At the r²SCAN+rVV10 level, orthorhombic MgC₂O₄·2H₂O shows a crystal density of 1.95 g/cc.